## Au<sub>2</sub>In<sub>3</sub>Sn (space group #160), (11-20) surface, 7.0 Å film
PBEsol results
surface energy per unit area: 0.68 J/m2

## Nb<sub>3</sub>CN<sub>2</sub> (space group #187), neutral N vacancy, 24-atom cell, from the pure elements
PBEsol results
energy of formation: 4.14 eV

## KSnO<sub>3</sub> (space group #99), Pb at the Sn position, 25% Pb
PBE results
remark: doubtful
DOS near E<sub>F</sub> (about ±0.4 eV): 0.759 states/eV per atom

## InGa<sub>2</sub>Al<sub>3</sub>As<sub>2</sub>P<sub>4</sub> (space group #8)
r²SCAN results
harmonic average of the effective mass of holes over crystal directions: 0.312 m_0
excess enthalpy over a mechanical mixture of Cm InGa<sub>2</sub>Al<sub>3</sub>As<sub>6</sub> and Cm InGa<sub>2</sub>Al<sub>3</sub>P<sub>6</sub>: 1.926 meV/atom